Formula & Case & Functional & Remark & Fermi contact term for ⁶⁹Ga [MHz] & ⁶⁹Ga anisotropic hyperfine parameter b (A∥ = a + 2b) [MHz] \\
\hline
gallium mononitride & defect pair of an Al-on-Ga substitution and a Fe-on-Ga substitution, charge 0, spin 5/2, about C1 symmetry, nucleus: Ga with 4 N at 1.94 to 1.95 Å, 3.2 Å from the atom with the most spin, mean of 2 alike & DD-PBE0 on HSE06 geometries & the isotropic part lacks core polarization & 7.15 & 1.00 \\